crystal	space group	functional	theoretical band gap [eV]
Ti2NbZnC	P4/mmm	PBE	0.00
Ba2CdO2F2	I4/mmm	r2SCAN+rVV10	0.30
KCrSe3	Cmcm	r2SCAN+rVV10	0.16
GaPd	P2$_{1}$3, No. 198	r2SCAN	0.00
HgBF$_{4}$	C2/m, No. 12	HSE06	4.45
ZnBe$_{4}$Hf	P$\bar{6}$m2, No. 187	PBE	0.00
molybdenum dioxydichloride (MoO$_{2}$Cl$_{2}$)	Pna2$_{1}$, No. 33	HSE06	3.51
AuNa$_{3}$	Fm$\bar{3}$m, No. 225	r2SCAN	0.00